When Zn3TiO5 (space group Pca21) is calculated with r²SCAN, the average volume per atom is 11.2 A^3/atom.

When hexagonal InMnO₃ (space group P6₃cm, No. 185) is calculated with r²SCAN, the stabilization energy of the most stable spin configuration found, collinear or not, relative to the trial's own configuration is 9.0 meV per magnetic atom, the noncollinear stabilization energy with the crystal structure held fixed is 9.3 meV per magnetic atom, the spin-spin angle θij of the nearest noncollinear pair is 120 degrees, the E(lowest collinear) − E(noncollinear) is 9.0 meV per magnetic atom, the E(lowest coplanar or collinear) − E(noncoplanar) is 0.0 meV per magnetic atom and the EFM − E_min (minimum over collinear and non-collinear orders) is 81 meV per magnetic atom.

We ran r2SCAN+rVV10 on O₅SbY₂ (space group P1, No. 1) and found that its computed energy band gap is 1.43 eV.

Measurements on AsLa (Fm-3m) find a cohesive energy of 1039 kJ/mol (heats of formation). When AsLa (space group Cmcm, No. 63) is calculated with r²SCAN, the theoretical density is 6.27 g/cm^3, the E_compound − E_competing phases is 204 meV per atom, the E_coh is 5.03 eV per atom and the density of states at the Fermi energy is 0.04 per eV per atom.

We ran HSE on N₂TiZn (space group R-3m, No. 166) and found that its computed energy band gap is 1.53 eV.

We ran r²SCAN on N₃Ta₅ (space group Cm, No. 8) and found that its average volume per atom is 12.8 A^3/atom.

When HNi₂Pd₂ (space group P4/mmm, No. 123) is calculated with GGA-PBEsol, the total magnetic moment per atom is 0.32 μB/atom.

When the (102) facet of tetragonal AgGaS₂ is calculated with r²SCAN, the surface energy γ is 0.50 J m⁻².

We ran r²SCAN on O₅Y₂Zn₂ (space group Pc, No. 7) and found that its total magnetic moment per atom is 0.00 μB/atom.

We ran r2SCAN+rVV10 on Br₇GePtSm (space group P-1, No. 2) and found that its theoretical density is 5.30 g/cm^3 and its E_compound − E_competing phases is 61 meV per atom.

When the (210) facet of AlFe (space group P2₁/m, No. 11) is calculated with r²SCAN, the E_vac − EF is 4.56 eV.

When BaNi₂O₆Si (space group P-6c2, No. 188) is calculated with r2SCAN+U, the total magnetic moment per atom is 0.00 μB/atom.

When Bi₃Na₄Nd₃O₁₀ (space group P-1, No. 2) (no spin) is calculated with r2SCAN+rVV10, the theoretical density is 6.80 g/cm^3.

When Co₃O₅Te (space group I4/mmm, No. 139) is calculated with r2SCAN+U+rVV10 (remark: the magnetic order is undecided), the total magnetic moment per atom is 0.00 μB/atom.

We ran r2SCAN+rVV10 on AsIr₂O₅ (space group P2₁/c, No. 14) and found that its heat of formation is -0.97 eV per atom.

We ran r²SCAN on the (010) facet of BLiO₂ (space group Pca2₁, No. 29) and found that its valence band maximum below the vacuum level is 6.95 eV.